Calculated properties

| compound | symmetry | theory | magnetic moment [Bohr magnetons per atom] |
|---|---|---|---|
| Cu2SrLi2P2 | R-3m, rhombohedral | r²SCAN+rVV10 | 0.00 |
| Cu9Tl5Te10 | I-4, tetragonal | r2SCAN meta-GGA | 0.00 |
| CaAg2GeS4 | I222, orthorhombic | r2SCAN meta-GGA | 0.00 |
| SrCaSi2P4 | I-4 | r²SCAN+rVV10 | 0.00 |